Calculated properties

| Crystal | System | Functional | Remark | Mean bond length of N bound to 3 cations (at the face with the higher vacuum level) [Å] | Mean Bader charge of N bound to 3 cations (at the face with the higher vacuum level) [e] | Mean bond length of NH2 bound to 2 cations (at the face with the higher vacuum level) [Å] | Mean Bader charge of NH2 bound to 2 cations (at the face with the higher vacuum level) [e] | Mean bond length of O bound to 2 cations (at the face with the higher vacuum level) [Å] | Mean Bader charge of O bound to 2 cations (at the face with the higher vacuum level) [e] |
|---|---|---|---|---|---|---|---|---|---|
| freestanding (111)-oriented nonpolar Pbcn Hf0.5Zr0.5O2 thin film with a thickness of 5 cation layers | indexed on a 4.9 × 5.7 × 5.2 Å cell, Hf and Zr in alternate planes, with 2 × (O replaced by NH) on each face per 48 Å² cell | r2SCAN+rVV10 | not checked against measurements; it may have no barrier to the lower form; sensitive to the arrangement of H; only metastable | 2.08 | -1.71 | 2.27 | -0.63 | 2.00 | -1.29 |